First-principles data

formula & symmetry & case & method & wavenumber of the lowest-lying optical phonon at the Brillouin zone centre (negative if imaginary) [cm⁻¹] \\
\hline
orthorhombic TaAu & Cmcm & lattice fixed to that of TaPt & GGA-PBEsol & 68.69 \\